Simulation summary

## boron monoselenide (space group #166), 2D slab, number of layers: 4
HSE12 results
theoretical direct gap Eg,dir: 4.074 eV

## AlB2-type manganese diboride
AM05 results
mean density of states in a window of roughly ±0.4 eV centred on EF: 0.273 states/eV per atom
max. atomic spin moment ms: 2.377 μB
experiment: ordered moment 2.6 μB (for Mn, 77 K)